{"compound": "Ca2MnSb2", "space_group": "Cmc21", "method": "r2SCAN+rVV10", "K/μ": 1.75, "longitudinal sound velocity [km s⁻¹]": 3.99, "shear sound velocity [km s⁻¹]": 2.27, "average elastic wave velocity vm [km s⁻¹]": 2.52, "T_Debye [K]": 245, "κ_min [W/m·K]": 0.51}
{"compound": "LiPr2(CN2)2F3", "space_group": "C2/c", "method": "r²SCAN", "K/μ": 2.45, "longitudinal sound velocity [km s⁻¹]": 5.77, "shear sound velocity [km s⁻¹]": 2.97, "average elastic wave velocity vm [km s⁻¹]": 3.32, "T_Debye [K]": 428, "κ_min [W/m·K]": 1.2}
{"compound": "SrCuAl2", "space_group": "Cmcm", "method": "r²SCAN", "remark": "metallic, and in good metals electrons carry most of the heat", "K/μ": 1.36, "longitudinal sound velocity [km s⁻¹]": 5.17, "shear sound velocity [km s⁻¹]": 3.15, "average elastic wave velocity vm [km s⁻¹]": 3.48, "T_Debye [K]": 371, "κ_min [W/m·K]": 0.82}
{"compound": "Ni4RuZn5", "space_group": "Pmmm", "method": "r²SCAN", "remark": "metallic, and in good metals electrons carry most of the heat", "K/μ": 2.58, "longitudinal sound velocity [km s⁻¹]": 5.38, "shear sound velocity [km s⁻¹]": 2.72, "average elastic wave velocity vm [km s⁻¹]": 3.05, "T_Debye [K]": 397, "κ_min [W/m·K]": 1.2}
{"compound": "Sr6Mg5In", "space_group": "Cmmm", "method": "r²SCAN", "remark": "metallic, and in good metals electrons carry most of the heat", "K/μ": 1.57, "longitudinal sound velocity [km s⁻¹]": 3.75, "shear sound velocity [km s⁻¹]": 2.20, "average elastic wave velocity vm [km s⁻¹]": 2.44, "T_Debye [K]": 220, "κ_min [W/m·K]": 0.42}
{"compound": "C20H16N2O2", "space_group": "P-1", "method": "r2SCAN+rVV10", "K/μ": 2.18, "longitudinal sound velocity [km s⁻¹]": 4.21, "shear sound velocity [km s⁻¹]": 2.25, "average elastic wave velocity vm [km s⁻¹]": 2.51, "T_Debye [K]": 356, "κ_min [W/m·K]": 1.1}
{"compound": "C28H22Cd3O20P4", "space_group": "P-1", "method": "r2SCAN+rVV10", "K/μ": 2.07, "longitudinal sound velocity [km s⁻¹]": 4.10, "shear sound velocity [km s⁻¹]": 2.22, "average elastic wave velocity vm [km s⁻¹]": 2.48, "T_Debye [K]": 339, "κ_min [W/m·K]": 1.0}
{"compound": "In5Ga4Sn", "space_group": "Cm", "method": "r²SCAN", "remark": "metallic, and in good metals electrons carry most of the heat", "K/μ": 5.10, "longitudinal sound velocity [km s⁻¹]": 2.91, "shear sound velocity [km s⁻¹]": 1.15, "average elastic wave velocity vm [km s⁻¹]": 1.30, "T_Debye [K]": 134, "κ_min [W/m·K]": 0.35}
{"compound": "Ag2Zn3", "space_group": "C2/m", "method": "r²SCAN", "remark": "metallic, and in good metals electrons carry most of the heat", "K/μ": 3.95, "longitudinal sound velocity [km s⁻¹]": 3.94, "shear sound velocity [km s⁻¹]": 1.71, "average elastic wave velocity vm [km s⁻¹]": 1.93, "T_Debye [K]": 232, "κ_min [W/m·K]": 0.67}
{"compound": "C40 NbGe2", "method": "r²SCAN", "remark": "metallic, and in good metals electrons carry most of the heat", "K/μ": 1.33, "longitudinal sound velocity [km s⁻¹]": 6.16, "shear sound velocity [km s⁻¹]": 3.77, "average elastic wave velocity vm [km s⁻¹]": 4.16, "T_Debye [K]": 490, "κ_min [W/m·K]": 1.2}
{"compound": "Sr12Zn5In", "space_group": "Immm", "method": "r²SCAN", "remark": "metallic, and in good metals electrons carry most of the heat", "K/μ": 1.66, "longitudinal sound velocity [km s⁻¹]": 3.14, "shear sound velocity [km s⁻¹]": 1.81, "average elastic wave velocity vm [km s⁻¹]": 2.01, "T_Debye [K]": 178, "κ_min [W/m·K]": 0.33}
{"compound": "Ca6AgZn5", "space_group": "Cmmm", "method": "r²SCAN", "remark": "metallic, and in good metals electrons carry most of the heat", "K/μ": 1.55, "longitudinal sound velocity [km s⁻¹]": 4.28, "shear sound velocity [km s⁻¹]": 2.52, "average elastic wave velocity vm [km s⁻¹]": 2.79, "T_Debye [K]": 286, "κ_min [W/m·K]": 0.61}